r²SCAN+rVV10 predicts that a C atom (in C2HF3O2; bonded to 2 O and C, and to C of the surface) of reacted CF3COOH (turned into C3H4F3O2 (with CH3 from the slab, on Si)) on OSiMe3- and OH-terminated amorphous SiO2 (2.1 and 2.1 per nm², respectively) (surface concentration Γ = 0.69 nm⁻²) (remark: one small patch, and a learned potential made the glass; the surface is metastable, as it has a lower form; other products may be lower) has a C-O bond distance of 1.40 angstrom, a carbon–carbon bond length of 1.54 angstrom, a length of the C–C bond to the surface of 1.52 angstrom and a height along the surface normal, measured from the adsorbate-free slab's topmost heavy atom of -0.2 angstrom.
r²SCAN+rVV10 gives a C atom (bonded to O and 2 C, and to O of the surface) of intact adsorbed acetylacetone (enol) on bixbyite In2O3 exposing an adsorbate-free (111) plane (surface concentration Γ = 0.56 nm⁻²) (remark: at best metastable, as a reacted form is lower) a C-O bond distance of 1.46 angstrom, a minimum C–C bond length of 1.50 angstrom, a longest C–C bond length of 1.51 angstrom, an adsorbate–surface C–O bond length of 1.44 angstrom and a height along the surface normal, measured from the adsorbate-free slab's topmost heavy atom of 1.4 angstrom.
r²SCAN+rVV10 predicts that a C atom (in a molecule with no bond to the surface; bonded to O and 2 C; one of 2 alike) of intact adsorbed 2,2,6,6-tetramethyl-3,5-heptanedione (enol) on hydroxylated α-Al2O3(0001), with 15.3 bridging OH per nm² (coverage 0.73 per nm²) has a C-O bond distance of 1.25 angstrom, a minimum C–C bond length of 1.43 angstrom, a longest C–C bond length of 1.53 angstrom and a height along the surface normal, measured from the adsorbate-free slab's topmost heavy atom of 3.3 angstrom.